{"formula": "zinc blende Al0.75Sc0.25N with Be on 4.17% of the cation sites and O on 4.17% of the anion sites", "case": "stress-free, one quasi-random Al34Sc12Be2N46O2 cell", "xc": "DFT (PBEsol)", "remark": "not checked against measurements", "relative energy with respect to the wurtzite phase [meV per formula unit]": 93.3}
{"formula": "otherwise H-covered Si(110)", "case": "band of the torsion of SiH bonded to Si (mixed with the bend of H bonded to two Si; one mode per cell) at the reacting site after the step SiH2Cl* → SiH* + HCl(g) (at two bonded surface atoms (Si-SiH2Cl and Si-H)), 1.3 nm² cell", "xc": "rev-vdW-DF2", "remark": "the product may have lower forms", "harmonic vibrational wavenumber ν̃ [cm⁻¹]": 508}
{"formula": "amorphous indium gallium zinc oxide with an atomic ratio of In:Ga:Zn = 10:1:1", "case": "In atom (bonded to 6 O; 2.57 Å from the defect) at interstitial H (charge -1; as H on metal; nearest metals In at 1.9 Å, In at 2.2 Å, In at 2.6 Å, In at 3.2 Å and In at 3.3 Å)", "xc": "LAK on r2SCAN geometries", "remark": "such values missed their lab check, which had only other elements; a learned potential made the glass; usually not the lowest form at this charge", "indium-115 quadrupolar coupling C_Q [MHz]": 122}
{"formula": "gaseous Ir(NMe2)3", "case": "name: tris(dimethylamido)iridium", "xc": "ωB97X-D3(BJ)", "iridium–nitrogen distance (centre to ligand) [Å]": 1.857, "N–Ir–N angle [°]": 120}
{"formula": "dehydrated amorphous SiO2 surface exposing strained silicon atoms and bearing 1.4 free OH groups per square nanometer", "case": "intact adsorbed NEt3, surface coverage 0.69 nm⁻²", "xc": "r2SCAN on r2SCAN+rVV10 geometries", "remark": "one small patch, and a learned potential made the glass; the surface is metastable, as it has a lower form", "ΔE_vac relative to the adsorbate-free surface [eV]": -1.16}
{"formula": "W(110) (clean surface)", "case": "surface W atom (bonded to 10 W, and to 2 O and Mo of the adsorbate; 0.1 Å above the adsorbate-free surface's top heavy atom) beside intact adsorbed MoO2Cl2, surface coverage 0.88 nm⁻²", "xc": "r2SCAN on r2SCAN+rVV10 geometries", "remark": "partly dissociated, with a bond stretched by over 18%; at best metastable, as a reacted form is lower", "W Bader charge (ground state) [e]": 0.55, "Bader charge of W with the core hole (hole charge included) [e]": 0.00}
{"formula": "Cu(111) (clean surface)", "case": "W atom (bonded to 6 C) of intact adsorbed W(CO)6, surface coverage 1.14 nm⁻²", "xc": "r2SCAN ΔSCF on r2SCAN+rVV10 geometries", "remark": "its lab check passed, but had no case like this; its calibration, in a metal, may not carry over; at best metastable, as a reacted form is lower; less sure for a transition metal in a compound", "BE(W 4f7/2) relative to the Fermi edge with single-line experimental calibration [eV]": 31.94}
{"formula": "bare Mo(110) slab", "case": "trimethylindium adsorbed on a full inhibitor layer of (dimethylamino)trimethylsilane (bound by SiMe3(NMe2) → SiC5H14N* + ½ H2; 2.0 per nm²), in-plane cell area 1.54 nm²", "xc": "r2SCAN+rVV10", "shortest In–H distance between the molecule and an inhibitor (In in the molecule, H in the inhibitor) [Å]": 2.68, "z(In, precursor) − z(top heavy atom, undisturbed layer) [Å]": 0.6, "net Bader charge of the adsorbed molecule [e]": -0.03}
{"formula": "gaseous Al(C2H5)2(EtCp)", "xc": "PBE0-D3(BJ)", "molecular dipole [D]": 1.04, "ε_HOMO [eV]": -5.93, "calculated HOMO–LUMO separation [eV]": 5.62, "vibrational zero-point energy [kJ/mol]": 708.5, "absolute entropy at 298 K and standard pressure [J/(mol K)]": 510}
{"formula": "N3≡Ga• dangling bond near the SiO2/GaN polar-face interfaces", "case": "0.7 Å into the GaN from interface 1, the Ga face, (0001), of GaN against SiO2, total charge 0, reaction: Ga-H + HF → Ga-F + H2", "xc": "HISS + transition-state theory with a kT/h prefactor", "remark": "one path at one site in one model; the H2 is bound to the site; an end point may not be fully relaxed; more than one step, with one saddle converged; not checked against measurements", "log10(kf/s⁻¹) with zero-point energy correction at 125 °C": 9.4, "log10(kf/s⁻¹) with zero-point energy correction at 400 °C": 11.1}
{"formula": "amorphous indium gallium zinc oxide with an atomic ratio of In:Ga:Zn = 1:3:6", "case": "O atom (bonded to 2 In, 1 Ga and 1 Zn; 3.23 Å from the defect) at an O vacancy (charge +2; the missing O was bonded to 1 In and 2 Zn; nearest metals In at 2.1 Å, Zn at 2.3 Å, Zn at 3.0 Å, Ga at 3.3 Å and Zn at 3.4 Å)", "xc": "HSE06 on r2SCAN geometries", "remark": "such values missed their lab check; a learned potential made the glass", "electric quadrupole coupling constant C_Q of the O-17 nucleus [MHz]": -3.95}
{"formula": "low-density amorphous InGaZnO4 (5.53 g/cm³)", "case": "O vacancy holding one H (charge +1)", "xc": "DFT (r2SCAN)", "remark": "not checked against measurements; a learned potential made the glass; without the cell's charged background, about 0.2 eV higher per unit of positive charge; with the core hole its sign may differ; some sites aren't minima in HSE06; some sites include a lasting rearrangement of the glass", "defect-induced change in the average initial-state 1s binding energy of the same oxygen atoms within 4 Å of the defect (mean across 24 sites) [eV]": 0.10, "initial-state ΔEB(O 1s) (mean for the defect's O neighbors within 4 Å, referenced to the same atoms in the defect-free cell, lowest of 24 sites) [eV]": -0.17, "initial-state chemical shift of the O 1s binding energy (average for neighbouring O atoms up to 4 Å from the defect, relative to their own defect-free values, upper end of the range over 24 sites) [eV]": 0.27}